Computed values

rVV10 predicts that orthorhombic ordered PdSn0.5Ge0.5 [Pmn21] (-3% uniaxial strain along [100]) has a mean atomic volume of 18.8 Å3/atom.
GGA-PBE predicts that CdMnTe2 [R3m] (-1.5% uniaxial strain along [11-20]) (remark: not the ground state) has a lattice parameter c of 22.38 Å, a ρ_calc of 5.172 g/cm³, a ⟨d_NN⟩ of 2.767 Å, a d_min(Te–first shell) of 2.728 Å, a longest center-to-vertex distance in the Te coordination polyhedron of 2.862 Å and an average transverse strain of 0.516 %.
optB86b-vdW predicts that cubic BaZrO3 [Pm-3m] (started as Amm2) has a computed band gap of 3.22 eV. Experiment gives it a band gap of 5.3 eV (cubic perovskite).
MACE-MPA-0 (machine-learned potential) gives rhombohedral CaSnSe2 [R-3m] an incompressibility of 49 GPa.
HSE06@PBE predicts that a 2D slab of gallium selenide (+0.5% uniaxial strain along a shortest lattice vector) has a computed band gap of 2.74 eV.
GGA-PBEsol gives monoclinic ordered Si0.5Ge0.5 [Cm] a lattice parameter a of 13.03 Å, a b lattice parameter of 3.932 Å, a lattice parameter c of 6.803 Å, a ρ_calc of 3.899 g/cm³, a ⟨d_NN⟩ of 2.380 Å and an angle β between the conventional lattice vectors a and c of 100.0 deg.
r²SCAN gives monoclinic ordered Sn0.25Si0.75O2 [C2/m] a ρ_calc of 5.227 g/cm³, a ⟨d_NN⟩ of 1.801 Å, a lattice parameter a of 8.560 Å, a b lattice parameter of 5.655 Å, a lattice parameter c of 4.346 Å and an angle β between the conventional lattice vectors a and c of 91.70 deg.
HSE gives hexagonal tungsten disulfide [P63/mmc] a computed band gap of 1.37 eV. Experiment gives WS2 (P63/mmc) a band gap of 1.4 eV (bulk, indirect).